r2SCAN gives PtGaSi (F-43m) (remark: doubtful: two programs disagree under PBEsol) an e-ph coupling constant of 0.796.
r2SCAN gives CaLaPdZn (F-43m) an e-ph coupling constant of 0.556 and a 300 K electron mean free path of 4.384 nm.